Computed values

Compound & System & Functional & Remark & Thermodynamic threshold (T = 0 K) [eV] \\
\hline
gas-phase dissociative ionization e⁻ + V(NMe2)4 → V(NMe2)3⁺ + NMe2 + 2 e⁻ & - & r²SCAN-D4//ωB97X-D3(BJ) & not checked against measurements & 8.63 \\
reaction Ru(CO)4(OH2)(g) + e⁻ → Ru(CO)4⁺(g) + H2O(g) + 2e⁻ & - & PBE0-D3(BJ)//ωB97X-D3(BJ) & not checked against measurements & 7.75 \\
dissociative electron attachment to gas-phase ZnCl2(NH3) yielding Cl⁻ and ZnCl(NH3) & - & PBE0-D3(BJ)//ωB97X-D3(BJ) & not checked against measurements & 1.06 \\
dissociative ionization of gaseous SiBrI into SiI + Br⁺ + 2 e⁻ by electron impact & - & ωB97M-V//ωB97X-D3(BJ) & not checked against measurements & 15.33 \\
gas-phase dissociative electron attachment e⁻ + RuMeF3 → RuMeF2 + F⁻ & - & ωB97M-V//ωB97X-D3(BJ) & not checked against measurements; a ground state's spin is unsure & -0.09 \\
gas-phase ion-pair formation e⁻ + tBuNHNH2 → CH3C(CH2)(CH3)NHNH2⁺ (rearranged) + H⁻ + e⁻ & parent molecule: tert-butylhydrazine & ωB97M-V//ωB97X-D3(BJ) & not checked against measurements & 8.19 \\
gas-phase dissociative electron attachment e⁻ + PHMe → PMe + H⁻ & - & B2GP-PLYP-D3(BJ)//ωB97X-D3(BJ) & not checked against measurements & 2.61 \\
gas-phase dissociative electron attachment e⁻ + RhCp(chd) → Rh(chd)⁻ + Cp & chd: 1,3-cyclohexadiene & ωB97M-V//ωB97X-D3(BJ) & not checked against measurements & 4.12 \\
gas-phase dissociative ionization e⁻ + SiF3(NMe2) → SiF2(NMe2) + F⁺ + 2 e⁻ & - & PBE0-D3(BJ)//ωB97X-D3(BJ) & not checked against measurements & 24.13 \\
the gas-phase dissociative electron attachment e⁻ + SiMe(OMe) → Si(OMe) + CH3⁻ & - & r²SCAN-D4//ωB97X-D3(BJ) & not checked against measurements & 3.05 \\
gas-phase dissociative ionization e⁻ + Pd(acac)2 → Pd(acac) + acac⁺ (rearranged) + 2 e⁻ & acac: acetylacetonato & PBE0-D3(BJ)//ωB97X-D3(BJ) & not checked against measurements & 11.81 \\
gas-phase dissociative ionization e⁻ + Zn(OH)(iPr-amd) → Zn(iPr-amd)⁺ + OH + 2 e⁻ & iPr-amd: N,N'-diisopropylacetamidinato & ωB97M-V//ωB97X-D3(BJ) & not checked against measurements & 10.64 \\
ion-pair production in the gas phase (e + Zr(O)H2 → Zr(O)H⁺ + H⁻ + e) & - & ωB97M-V//ωB97X-D3(BJ) & not checked against measurements & 9.21 \\
gas-phase electron-impact dissociative ionization CuCl(N2) + e⁻ → N2⁺ + CuCl + 2e⁻ & - & PBE0-D3(BJ)//ωB97X-D3(BJ) & not checked against measurements & 16.84 \\
gas-phase dissociative electron attachment e⁻ + Mo(MeCp) → Mo⁻ + MeCp & - & r²SCAN-D4//ωB97X-D3(BJ) & not checked against measurements & 1.65 \\
dissociative electron attachment to gas-phase ZrS2 yielding S⁻ and ZrS & - & CCSD(T)//ωB97X-D3(BJ) & not checked against measurements; a ground state's spin is unsure & 3.05 \\
gas-phase electron-impact dissociative ionization Sc(OH) + e⁻ → OH⁺ + Sc + 2e⁻ & - & CCSD(T)//ωB97X-D3(BJ) & not checked against measurements & 18.04 \\
the gas-phase dissociative ionization e⁻ + IrHF3 → IrF3 + H⁺ + 2 e⁻ & - & CCSD(T)//ωB97X-D3(BJ) & not checked against measurements & 16.09 \\
the gas-phase dissociative ionization e⁻ + C2N2 → CN⁺ + CN + 2 e⁻ & parent molecule: cyanogen & ωB97M-V//ωB97X-D3(BJ) & unsure, as CCSD(T) disagrees & 20.21 \\
dissociative electron attachment to gas-phase SOF yielding F⁻ and SO & - & r²SCAN-D4//ωB97X-D3(BJ) & not checked against measurements & 0.39 \\
the gas-phase dissociative ionization e⁻ + InClI → InCl + I⁺ + 2 e⁻ & - & CCSD(T)//ωB97X-D3(BJ) & not checked against measurements & 10.99 \\
the gas-phase ion-pair formation e⁻ + SnS2 → SnS⁺ + S⁻ + e⁻ & - & CCSD(T)//ωB97X-D3(BJ) & not checked against measurements & 9.50 \\
the gas-phase dissociative ionization e⁻ + CFBrI → CFI + Br⁺ + 2 e⁻ & - & CCSD(T)//ωB97X-D3(BJ) & not checked against measurements & 13.64 \\
reaction TiF3(NH3)(g) + e⁻ → TiF3⁺(g) + NH3(g) + 2e⁻ & - & r²SCAN-D4//ωB97X-D3(BJ) & not checked against measurements & 9.90 \\